Task: estimate the HSE06-D3(BJ)//r²SCAN+rVV10 result for the reaction Si2H6(g) → SiH3* + SiH3* (dissociative adsorption; the two halves go to neighbouring atoms of two dimers in one row) at whichever two nearby dimer atoms give the lowest path (bare Ge and bare Ge) on clean 2×1-reconstructed Si(001) with two top layers of Ge (2.36 nm² cell) (remark: r2SCAN+rVV10 missed its lab check on barriers).
Answer: energy barrier measured from the adsorbed state 0.96 eV, apparent barrier referenced to separated reactants 0.22 eV, energy barrier of the reverse step 2.07 eV and overall kinetic barrier (largest cumulative energy climb between any state and a later one) 0.96 eV

Task: estimate the r2SCAN result for W on the Si site at the Σ11 (113)[1-10] symmetric tilt grain boundary in fluorite CoSi2 (substituting on the most compressed Si site, one solute atom per 0.94 nm²) (remark: not checked against measurements; the solute relaxes over 1 Å off that site).
Answer: segregation energy E_seg (zero: solute substituting in bulk CoSi2, negative: bound) 0.52 eV

Q: What does r²SCAN+rVV10 give for 2,2,6,6-tetramethyl-3,5-heptanedione (enol) adsorbed on TiN(111), with a full layer of O in the places of the next N, and H on one O in three (coverage 0.62 per nm², intact) (remark: not checked against measurements; an idealized termination)?
A: The Ead (negative values indicate attraction to the surface) is -1.28 eV.

Task: estimate the ωB97M-V//ωB97X-D3(BJ) result for cleavage of the CHF2CFCHF2–F bond in gas-phase CHF2CF2CHF2 (parent molecule: 1,1,2,2,3,3-hexafluoropropane) (remark: not checked against measurements).
Answer: dissociation energy at 0 K 5.03 eV